Q: What does r²SCAN+rVV10 give for Lu- and Ta-codoped o-ZrO<sub>2</sub> (Pca2₁), Lu at 3.12% and Ta at 3.12% of the cation sublattice (stress-free, one quasi-random Zr30LuTaO64 cell, lowest unconstrained path found for polarization reversal in 32 formula units)?
A: The volume per cation at the transition state is 33.93 Å³ and the theoretical band gap (at the transition state) is 4.39 eV.

Task: estimate the HSE06 result for the N<sub>O</sub> defect in C-type Y<sub>2</sub>O<sub>3</sub> (charge +3, spin 1, about C1 symmetry, nucleus: N with 1 O at 1.26 Å and 3 Y at 2.45 to 2.72 Å, part of the defect and with the most spin) (remark: this charge is never the stable one).
Answer: ¹⁴N HFC principal value A<sub>ii</sub> (lowest in magnitude) -15.8 MHz, principal component of A(¹⁴N) with the second-largest magnitude 38.1 MHz, largest-magnitude principal value of the ¹⁴N hyperfine tensor 39.8 MHz and part of the ¹⁴N hyperfine constant a<sub>iso</sub> due to core-electron spin polarization -34.8 MHz

Q: What does ωB97X-D3(BJ) give for gaseous Si(NEt2)(OMe)2 (name: (diethylamido)dimethoxosilicon)?
A: The ZPVE is 6.158 eV.

Q: What does HSE06 ΔSCF on r²SCAN geometries give for H<sub>i</sub>–Cl<sub>S</sub> in 2H-MoS<sub>2</sub> (2H polytype, at the measured lattice, charge 0, atom: S with 3 Mo at 2.38 to 2.42 Å, 3.7 Å from the defect) (remark: such values missed their lab check, which had only other elements)?
A: The S 2p BE shift vs. pristine crystal is -0.18 eV.

Task: estimate the r²SCAN ΔSCF on HSE06 geometries result for a Si atom (bonded to 1 O at 1.61 Å, 1 F at 1.62 Å and 2 Si at 2.30 to 2.31 Å; bonded to the added F; 2.6 Å into the Si from the interface) at a regular Si-Si bond with added 2 F (charge 0; 0.6 Å into the Si from the interface) in a stack of SiO<sub>2</sub> on (001) silicon (model 3) (remark: atoms' shifts narrowly missed their lab check; one small model of the interface; atoms move off their sites; the frozen core made Si's shifts 12% too large in test molecules).
Answer: Si 2p chemical shift relative to the same atom in the absence of the defect 1.26 eV

Q: What does HSE06 on r²SCAN+rVV10 geometries give for a proton bound to O at the 180° domain wall on (100) in tetragonal PbTiO3 (with a and b clamped to SrTiO3, charge +1, defect at (0.5, 0, 0.5) of the non-polar parent's cell, one defect per 65 Å² of wall, wall moving held flat) (remark: not checked against measurements; may not be converged with the cell's length)?
A: The clean-wall barrier for an equal wall area is 0.402 eV.

Q: What does r2SCAN give for a freestanding nanowire (growth direction [111], diameter 0.75 nm) of CoSi (P2<sub>1</sub>3, no. 198) (32 atoms per repeat, as Co16Si16)?
A: The proportion of bulk bonds up to 2.75 Å long missing from the unrelaxed as-cut structure is 32 % and the fraction of undercoordinated atoms in the ideal bulk-cut structure is 88 %.

Q: What does HSE06 on r²SCAN geometries give for an O atom (bonded to 4 Zn; 3.18 Å from the defect) at an O vacancy holding one H (charge +1; as H on metal; the missing O was bonded to 4 Zn; nearest metals Zn at 2.0 Å, Zn at 2.0 Å, Zn at 2.0 Å, Zn at 3.0 Å and Zn at 3.4 Å) in amorphous In-Ga-Zn oxide (In:Ga:Zn = 1:1:4) (remark: such values missed their lab check; a learned potential made the glass)?
A: The ¹⁷O C_Q is -1.87 MHz.

Q: What does LDA give for the polar Pca2₁ phase of ZrO<sub>2</sub> with 6.25 cat.% Si (clamped to the polar phase's (001) plane at +1% biaxial strain, in its own lowest orientation, one quasi-random Zr30Si2O64 cell) (remark: not checked against measurements; the best-oriented polar phase is strongly distorted)?
A: The relative energy ΔE (vs. monoclinic film) is 32.1 meV per formula unit.

Q: What does r²SCAN-D4//ωB97X-D3(BJ) give for the HfO + Cl⁻ channel of DEA to gaseous HfOCl (remark: not checked against measurements)?
A: The thermodynamic threshold energy at 0 K is 1.20 eV.

Task: estimate the r²SCAN+rVV10 result for a vacuum-separated Hf<sub>0.5</sub>Zr<sub>0.5</sub>O<sub>2</sub> (100) slab containing 8 cation planes and constructed from the tetragonal structure (space group P42/nmc) (indexed on a 3.6 × 3.6 × 5.2 Å cell, Hf and Zr in alternate planes, 1×2 cell, bare) (remark: not checked against measurements; the film left that phase as it relaxed, and what it became depends on the search).
Answer: mean cation–anion bond length in cation layer 1 (numbered from the surface, average of the two faces) 2.107 Å, mean cation–anion bond length in cation layer 2 (numbered from the surface, average of the two faces) 2.134 Å, mean cation–anion bond length in cation layer 3 (numbered from the surface, average of the two faces) 2.115 Å and mean cation–anion bond length in cation layer 4 (numbered from the surface, average of the two faces) 2.124 Å

Q: What does HSE06 (partly with r²SCAN force constants) + T-matrix and Boltzmann transport give for the B<sub>Ga</sub> defect in ZnInGaO<sub>4</sub> (R3m, no. 160) (ordered model, neutral, 1e20 defects/cm³, averaged over directions) (remark: the same calculation in r2SCAN missed its lab check; the real, disordered material conducts heat much less well)?
A: The lattice thermal conductivity κ<sub>L</sub> at 200 K is 34.0 W/m·K, the lattice thermal conductivity κ<sub>L</sub> at 400 K is 15.4 W/m·K and the lattice thermal conductivity κ<sub>L</sub> at 600 K is 10.1 W/m·K.

Q: What does HSE06 give for wurtzite GaN with La on 8.33% of the cation sites (stress-free, one quasi-random Ga44La4N48 cell, single domain) (remark: not checked against measurements)?
A: The stiffness matrix element C11 is 309 GPa, the stiffness matrix element C12 is 128 GPa, the stiffness matrix element C13 is 103 GPa, the stiffness matrix element C33 is 336 GPa and the stiffness matrix element C44 is 84 GPa.

Q: What does r²SCAN+rVV10 give for an unsupported (100) thin film of fluorite-structured CeO<sub>2</sub> (Fm-3m) with 2 cation layers (bare) (remark: this method missed its lab check; it may have no barrier to the lower form; only metastable)?
A: The cation layer 1–2 spacing change vs. bulk (layer 1 on the higher-E<sub>vac</sub> side) is -1.1 %.

Q: What does PBEsol give for the band of the O-H stretch of OH bonded to Si (2 modes per cell) at the reacting site before the step O-H* + MoO2Cl2 → O-MoO2Cl* + HCl on 2×1-reconstructed (100) face of silicon with each row consisting of identically oriented OH–Si–Si–H dimers (1.2 nm² cell)?
A: The harmonic vibrational frequency (intensity-weighted average) is 3675 cm-1.

Task: estimate the r²SCAN+rVV10 result for Rh adatom on free-standing graphene with a H-passivated six-atom pore (one ring missing), one H on each of the 6 rim atoms (where it lands, in a periodic sheet of 72 atoms).
Answer: vacuum level on the atom's side minus Fermi level 4.04 eV

Task: estimate the HSE06 result for the C<sub>i</sub> defect in β-Si<sub>3</sub>N<sub>4</sub> (P6<sub>3</sub>/m, no. 176) (net spin 1 μB at charge +1 and 2 μB at charge 0, in a metastable form at charge 0).
Answer: donor level (+1/0) above E<sub>v</sub> 3.02 eV and donor ionization energy (+1/0) 2.75 eV

Task: estimate the LAK on r²SCAN geometries result for an O atom (bonded to 3 In and 1 Zn; 2.82 Å from the defect) at an O vacancy (charge 0; the missing O was bonded to 3 In and 1 Zn; nearest metals In at 1.8 Å, Zn at 1.8 Å, In at 2.2 Å, In at 2.9 Å and Zn at 3.7 Å) in amorphous 1:1:2 indium-gallium-zinc oxide (remark: such values missed their lab check; a learned potential made the glass).
Answer: ¹⁷O C_Q 3.41 MHz

Task: estimate the B3LYP-D4/C-PCM with 12 explicit outer waters result for the aqueous [CrCl<sub>2</sub>(OH)<sub>3</sub>(H<sub>2</sub>O)]²⁻ ion (octahedral, quartet).
Answer: mean bond length ⟨Cr–Cl⟩ 2.479 Å, average Cr–OH bond length 1.948 Å, average Cr–OH₂ bond length 2.100 Å, n<sub>HB</sub> donated to outer-shell waters 4 and H-bond count with outer waters (solute as acceptor) 10

Q: What does PBE0-D3(BJ)//ωB97X-D3(BJ) give for e + PHCl → Cl + PH+ + 2e (dissociative ionization, gas phase) (remark: not checked against measurements)?
A: The thermodynamic threshold energy at 0 K is 13.63 eV.

Task: estimate the r²SCAN molecular dynamics result for the recoil ejection of CuCl from the surface of (111)-oriented copper with 1.5 × 10¹⁴ chlorine atoms/cm² added to its bare surface (kick along the outward normal to the group CuCl as a whole with ligands that it shared with its neighbours, which has 9 Cu-Cu and 2 Cl-Cu bonds to the surface and whose Cu lies 1.84 Å below the highest atom, 0.66 nm² cell at 0 K, one trajectory after a recoil of 4.85 eV).
Answer: increase in potential energy at t = 199.4 fs 4.29 eV

Task: estimate the LDA result for In- and Ta-codoped o-HfO<sub>2</sub> (Pca2₁), In at 6.25% and Ta at 6.25% of the cation sublattice (stress-free, one quasi-random Hf28In2Ta2O64 cell) (remark: not checked against measurements).
Answer: a-axis length 5.184 Å, unit-cell edge b 4.974 Å and cell length c 5.000 Å

Task: estimate the r²SCAN on HSE06 geometries result for Vac<sub>C</sub>–Mg<sub>Si</sub> in 4H-SiC (P6<sub>3</sub>mc, no. 186) (4H polytype, charge +1, spin 1/2, on the hexagonal site of Si and the quasi-cubic site of C, about C1 symmetry, nucleus: Mg with 3 C at 2.08 to 2.21 Å, part of the defect, 2.21 Å from the atom with the most spin).
Answer: ²⁵Mg quadrupolar coupling constant C<sub>Q</sub> -17.8 MHz and spin-up minus spin-down electron count in the atom's Voronoi cell 0.053 electrons

Task: estimate the r²SCAN+rVV10 result for HCl adsorbed on the clean Ru(10-10) surface (coverage 1.09 per nm², reacted: split into Cl (on Ru) and H (on Ru), 1 Cl-H bond opened).
Answer: total Bader charge of the atoms originally in the adsorbate -0.76 e and work function change upon adsorption 0.26 eV

Q: What does PBEsol ΔSCF on r²SCAN+rVV10 geometries give for a Hf atom (in C7H12HfNS; bonded to N, 5 C and S, and to O of the surface) of the adsorbed product of the step O-Hf(C5H5)(NMe2)2* + H2S → O-Hf(C5H5)(NMe2)(SH)* + HNMe2 (earlier: HfCp(NMe2)3 binds at O-H and loses NMe2 as HNMe2) on α-cristobalite SiO<sub>2</sub>(101) surface with 4.9 single silanol groups per nm² (coverage 0.61 per nm²) (remark: not checked against measurements; the product may have lower forms; less sure for a transition metal in a compound)?
A: The Hf 4f7/2 BE shift vs. Hf bound to 3 N and 5 C in CpHf(NMe2)3 vapor is 1.20 eV.

Q: What does r²SCAN+rVV10 give for MoO2Cl2 adsorbed on bare β-Mo2N(001) (coverage 0.69 per nm², intact) (remark: the surface is metastable, as it has a lower form)?
A: The shortest interfacial Mo–Mo bond (adsorbate–surface) is 2.87 Å, the length of the shortest adsorbate-to-surface Cl-Mo bond is 2.47 Å, the length of the shortest adsorbate-to-surface O-Mo bond is 1.97 Å, the largest Δr(Mo–Cl) upon adsorption is 0.272 Å and the largest Δr(Mo–O) upon adsorption is 0.166 Å.

Q: What does PBEsol give for wurtzite GaN with Be on 12.5% of the cation sites and Sn on 12.5% of the cation sites (stress-free, one quasi-random Ga36Be6Sn6N48 cell, single domain) (remark: the same calculation in r2SCAN+rVV10 missed its lab check)?
A: The piezoelectric charge constant d33 is 3.4 pm/V, the piezoelectric charge constant d31 is -1.7 pm/V, the piezoelectric charge constant d15 is -3.3 pm/V and the d<sub>33,f</sub> with in-plane substrate clamping, along c is 2.49 pm/V.

Task: estimate the HSE06//r²SCAN+rVV10 result for the removal of one surface atom as GaCl(g) on Cl adsorbed on clean GaAs(110), coverage 5.9 nm⁻² (1.35 nm² cell) (remark: not checked against measurements; a rebuilt layer, which a real surface needn't reach; an upper bound).
Answer: E<sub>removal</sub> (easiest site found, any ligands from the surface) 2.10 eV

Task: estimate the r²SCAN+SOC result for Heusler LuAu<sub>2</sub>In (r2SCAN structure).
Answer: mean Fermi velocity v<sub>F</sub> 10.1 ×10⁵ m/s

Task: estimate the r²SCAN+rVV10 result for an inhibitor layer of (dimethylamino)trimethylsilane (bound by SiMe3(NMe2) → SiC3H9* + C2H6N*) on Mo(110) with a (2×1) overlayer of 0.5 ML O in threefold hollow sites (1.82 nm² cell, 0.6 molecules per nm²) (remark: sensitive to the site).
Answer: workfunction 4.34 eV

Task: estimate the harmonic transition-state theory on optB88-vdW//rev-vdW-DF2 result for CH<sub>3</sub>OH* → CH<sub>3</sub>* + OH* on Si-terminated C54-TiSi<sub>2</sub>(111) (remark: the same calculation in rev-vdW-DF2 missed its lab check on barriers; a structure isn't fully relaxed).
Answer: log10 k<sub>f</sub>(200 °C) in s⁻¹ 5.1, log10 k<sub>f</sub>(300 °C) in s⁻¹ 6.7, log10 k<sub>f</sub>(400 °C) in s⁻¹ 7.8, common logarithm of the rate constant of the back reaction in s⁻¹ per site, at 300 °C and unit coverages -4.3 and log10 of the reactive sticking coefficient at 300 °C -5.7

Task: estimate the LDA result for t-HfO<sub>2</sub>:Mg (P42/nmc) with 3.12% Mg on the cation sublattice and 1.56% charge-compensating V_O on the O sublattice (clamped to the polar phase's (111) plane at +2% biaxial strain, in its own lowest orientation, one quasi-random Hf31MgO63 cell) (remark: the same calculation in r2SCAN+rVV10 missed its lab check; the tetragonal cell is distorted, and is tetragonal only on average; linear only in small fields).
Answer: mean static k value at fixed strain 30.3, static permittivity normal to the film at fixed strain, with its fourfold axis at about 55° to the film's normal 26.6, lowest principal static dielectric constant at constant strain 18.8, median principal value of the static relative permittivity tensor, constant strain 28.0 and largest eigenvalue of the static dielectric tensor at fixed strain 44.2